DFT results

Crystal & Space group & Case & Method & E_vac − E_VBM [eV] \\
\hline
SnPb₃O₆(112̄0) surface & R3̄, No. 148 & 5.9 Å film & DFT (r2SCAN) & 5.26 \\
In₄PAsSb₂(112̄0) surface & P3m1, No. 156 & 6.6 Å film & DFT (r2SCAN) & 5.23 \\